First-principles data

formula; symmetry; case; measured; method; remark; result
A15 Mo3Pt; Pm-3n; -; -; r2SCAN meta-GGA; -; "density of states within about 0.4 eV of the Fermi energy 0.994 states/eV per atom; G_Hill 88.48 GPa; polycrystalline Young's modulus (Hill) 240.5 GPa; second-order elastic constant C11 518.0 GPa; second-order elastic constant C12 167.9 GPa; second-order elastic constant C44 53.95 GPa"
Mg4SeO3; Pm-3m; -; -; HSE06+BSE; -; refractive index at 589 nm including excitonic effects 2.084
PbMg3Se2Te2; Amm2, no. 38; -; -; BLYP; doubtful: it includes the strain energy of another functional's geometry; formation energy from the elements -1.0 eV per atom
HfTi2Ga; P4/mmm, no. 123; -; -; PET-MAD-S 1.6 (machine-learned potential); -; "G_Hill 45.85 GPa; polycrystalline Young's modulus (Hill) 119.2 GPa; second-order elastic constant C11 137.5 GPa; second-order elastic constant C12 87.10 GPa; second-order elastic constant C13 78.96 GPa; second-order elastic constant C33 131.6 GPa"
Hf2MoSi6; C222, no. 21; -; -; HISS; -; theoretical VBM–CBM gap 0.0 eV
Ba2ZnO2Cl2; C2/m, no. 12; -; -; DFT (PBEsol); doubtful; directionally averaged hole effective mass (harmonic mean) 2.709 m_0
MgHg3O4; P-43m, no. 215; -; -; DFT (PBEsol); -; minimum optical phonon frequency ω_min at the Γ point (imaginary modes negative) 27.22 cm^-1
HgAsAlSeTe3; P1; -; -; rev-vdW-DF2; doubtful; directionally averaged hole effective mass (harmonic mean) 0.570 m_0
LiIn2SbTe2; I-4m2, no. 119; ε_biax = -0.75% in the (110) plane; -; RS-DDH; -; theoretical lowest direct band-gap energy E_dir 1.066 eV
Mg2CuInSe4; Cm, no. 8; -; -; HSE06 hybrid DFT; -; theoretical VBM–CBM gap 1.0 eV
Sr2WAlO6; Fm-3m, no. 225; -; -; HSE06 hybrid DFT; -; "density of states within about 0.4 eV of the Fermi energy 0.368 states/eV per atom; Γ-point frequency of the computational cell's topmost phonon branch 874.4 cm^-1"
GeSSe; Cc, no. 9; -; -; optB88-vdW; -; formation energy from the elements -0.3 eV per atom
wurtzite CdSe; -; uniaxial [11-20] strain of -0.75%; unstrained CdSe (hexagonal, P63mc): band gap = 1.75 eV; MS-B86bl; -; theoretical lowest direct band-gap energy E_dir 0.883 eV
Ru2CoNi2; C2/m, no. 12; -; -; rVV10; -; net magnetic moment μ 0.5 μB/atom
AgMgSbO4; I-4, no. 82; -; -; DFT (PBEsol); -; volume per atom 17 Å³/atom
LaRhSi; P4/nmm, no. 129; -; -; DFT (PBEsol); -; "second-order elastic constant C33 54.18 GPa; second-order elastic constant C44 26.97 GPa; Poisson's ratio (Voigt–Reuss–Hill average) 0.251; longitudinal sound velocity vl (polycrystalline) 3.976 km/s; polycrystalline shear wave velocity 2.293 km/s; Debye temperature (elastic) 277.2 K"